Computed values

Mg3CdN (space group Pm-3m, No. 221) was studied in GGA-PBEsol, where its DOS within ~0.2 eV of EF equals 0.321 states/eV per atom.
Within GGA-PBE, CoNiPbS4 (space group Cm, No. 8) is found to have a DOS within ~0.2 eV of EF of 0.542 states/eV per atom.